Calculated properties

Crystal & Symmetry & Functional & Remark & Result \\
\hline
Nb₂TiSnS₈ (niobium titanium tin sulfide) & P-1 & r2SCAN & doubtful: it includes the strain energy of another functional's geometry & E_form -1.0 eV per atom \\
Si5C3 & I-42m & HSE06 & - & calculated direct band gap 0.921 eV \\
MgGeS2 & R-3m & r²SCAN-L & - & calculated direct band gap 1.563 eV \\
Ti-Ta-Bi compound Ti₂TaBi & P4/mmm & r2SCAN & - & a-axis lattice constant 3.504 angstrom; unit cell dimension c 6.124 angstrom; mass density 10.72 g/cm^3; mean nearest-neighbour (NN) spacing 2.891 angstrom \\